DFT results

crystal & symmetry & case & functional & result \\
\hline
Ba$_{2}$MnAs$_{2}$ & Ibam, #72 & - & r2SCAN+rVV10 & electron mass parallel to the c-axis 0.24 m₀; electron effective mass m$_{e}$* along the b direction 0.81 m₀; electron effective mass along the a axis 0.86 m₀ \\
BaIn$_{6}$Ge$_{2}$ & P4/mmm, #123 & - & r2SCAN & N_5d(E$_{F}$) of Ba in states/(eV·Ba atom) 0.45; N_5s(E$_{F}$) of In in states/(eV·In atom) 0.16; N_5p(E$_{F}$) of In in states/(eV·In atom) 0.30; N_4s(E$_{F}$) of Ge in states/(eV·Ge atom) 0.073; N_4p(E$_{F}$) of Ge in states/(eV·Ge atom) 0.41 \\
Ba$_{2}$Mn$_{2}$Sb$_{2}$O & P6$_{3}$/mmc, #194 & - & r2SCAN+rVV10 & conduction-band effective mass 0.50 m₀ \\
Y$_{5}$Ru$_{2}$Sb & I4/mcm, #140 & Mössbauer signal from 99Ru nuclei & r2SCAN & Ru Mössbauer isomer shift with respect to ruthenium metal 0.18 mm/s; electric quadrupole interaction parameter eQV_zz for ruthenium -0.50 mm/s; V$_{zz}$ at the Ru nucleus -6.40 ×10²¹ V/m²; quadrupole asymmetry parameter for ruthenium 0.62 \\
C13H9BF2N2S & Cc & - & r2SCAN+rVV10 & K/μ 2.03; longitudinal sound velocity v$_{L}$ 3.37 km/s; transverse wave speed c$_{T}$ 1.84 km/s; v$_{m}$ 2.05 km/s; Debye temperature 281 K; minimum phonon thermal conductivity 0.83 W/mK \\
Ca$_{3}$(BO$_{3}$)$_{2}$ & P$\bar{1}$, #2 & - & r2SCAN & ∂E$_{g}$/∂p 14.9 meV/GPa; computed volume deformation potential of the band gap a$_{V}$ -1.31 eV; computed logarithmic volume derivative of the minimum direct bandgap -1.31 eV; hydrostatic bulk modulus 88.0 GPa \\
Zr$_{3}$Pd$_{4}$As$_{4}$ & Pm, #6 & - & r2SCAN & average Bader volume of Zr 14.1 Å3; average Bader volume of Pd 18.4 Å3; average Bader volume of As 21.2 Å3 \\
Ba$_{8}$RhPdAu$_{2}$ & P2/m, #10 & - & r2SCAN & volume per atom 45.9 A^3/atom \\
Ba$_{3}$AuIn & Fmmm, #69 & - & r2SCAN & maximum ρλ over the transport axes 49.6 ×10⁻¹⁶ Ω m² \\
Zr$_{6}$RhSn$_{2}$ & P$\bar{6}$2m, #189 & - & r2SCAN & V$_{zz}$ at the Rh nucleus 20.1 ×10²¹ V/m²; quadrupole asymmetry parameter for rhodium 0.00; V$_{zz}$ at the Sn nucleus 15.7 ×10²¹ V/m²; quadrupole asymmetry parameter for tin 0.00 \\
Ni2RhSi2 & C2/m & - & r2SCAN & 3d orbital population per Ni atom (occupied states) 8.9; occupied Ni 3d band center relative to the Fermi level -2.50 eV; 4d orbital population per Rh atom (occupied states) 8.4; occupied Rh 4d band center relative to the Fermi level -3.12 eV; 3p orbital population per Si atom (occupied states) 2.9; occupied Si 3p band center relative to the Fermi level -4.89 eV \\
V$_{4}$Mn$_{5}$Zn & P4/mmm, #123 & - & r2SCAN & 3d orbital population per V atom (occupied states) 3.9; occupied V 3d band center relative to the Fermi level -1.79 eV; 3d orbital population per Mn atom (occupied states) 5.8; occupied Mn 3d band center relative to the Fermi level -2.58 eV; 3d orbital population per Zn atom (occupied states) 9.9; occupied Zn 3d band center relative to the Fermi level -7.58 eV \\
Rb$_{2}$ZrSi$_{2}$O$_{7}$ & P2$_{1}$/m, #11 & - & r2SCAN & conduction-band effective mass 1.40 m₀ \\
Ag$_{3}$ReBr$_{2}$Cl$_{6}$ & C2/m, #12 & - & r2SCAN+rVV10 & modulus of the Re atomic spin moment with SO coupling 1.42 μB; net spin moment with SOC 1.94 μB per formula unit \\
Nb4Ru5In & P4/mmm & - & r2SCAN & NN Nb–Ru separation 2.68 Å; NN Ru–In separation 2.84 Å \\
CaAt$_{2}$ & P$\bar{3}$m1, #164 & - & r2SCAN+rVV10 shifted to the HSE06 gap & photon energy at which the direct absorption coefficient reaches 1 μm⁻¹ 3.96 eV; computed absorption edge offset above E$_{g}$ 0.14 eV; photon energy at which the direct absorption coefficient reaches 10 μm⁻¹ 4.59 eV; optical absorption coefficient for vertical transitions at a wavelength of 589 nm 0.00 per μm; theoretical maximum power conversion efficiency of a 0.5 μm thick solar cell from direct absorption 0.1 % \\
Sr$_{3}$Ta$_{2}$MoO$_{9}$ & P$\bar{3}$m1, #164 & - & r2SCAN+U & maximum ρλ over the transport axes 48.2 ×10⁻¹⁶ Ω m²; transport spin polarization -100 % \\
Zr3Fe3CuGe2 & P-62m & - & r2SCAN & average imaginary part of the interband relative permittivity (800–2500 nm) 35 \\
Ca$_{4}$RuGa & C2/c, #15 & - & r2SCAN & avg. Bader charge (Ca) 1.19 e; avg. Bader charge (Ru) -2.00 e; avg. Bader charge (Ga) -2.78 e \\
NiHf$_{2}$S$_{4}$ & Cm, #8 & - & r2SCAN shifted to the HSE06 gap & computed absorption edge offset above E$_{g}$ 0.24 eV; photon energy at which the direct absorption coefficient reaches 10 μm⁻¹ 1.79 eV; optical absorption coefficient for vertical transitions at a wavelength of 589 nm 37 per μm; theoretical maximum power conversion efficiency of a 0.5 μm thick solar cell from direct absorption 24.3 % \\
NbWMo3 & C2/m & - & r2SCAN & second-order elastic constant C$_{11}$ 458 GPa; second-order elastic constant C$_{12}$ 158 GPa; second-order elastic constant C$_{13}$ 165 GPa; second-order elastic constant C$_{22}$ 466 GPa; second-order elastic constant C$_{23}$ 159 GPa; second-order elastic constant C$_{33}$ 457 GPa \\
ZrZn$_{3}$ & Pmmn, #59 & - & r2SCAN & reflectance (λ = 450 nm) 38 %; reflectance (λ = 550 nm) 43 %; reflectance (λ = 633 nm) 50 %; reflectance (λ = 650 nm) 51 % \\
NaNbSeS & P6$_{3}$mc, #186 & - & r2SCAN & Nb quadrupolar coupling constant C$_{Q}$ (absolute value) 28.7 MHz; highest pure quadrupole resonance frequency of niobium 4.78 MHz; V$_{zz}$ at the Se nucleus -2.47 ×10²¹ V/m²; quadrupole asymmetry parameter for selenium 0.00; V$_{zz}$ at the S nucleus -1.81 ×10²¹ V/m²; quadrupole asymmetry parameter for sulfur 0.00 \\
CrIrAl$_{5}$ & P4/mmm, #123 & - & r2SCAN & V$_{zz}$ at the Cr nucleus 0.47 ×10²¹ V/m²; quadrupole asymmetry parameter for chromium 0.00; Cr quadrupolar coupling constant C$_{Q}$ (absolute value) 1.70 MHz; highest pure quadrupole resonance frequency of chromium 0.848 MHz \\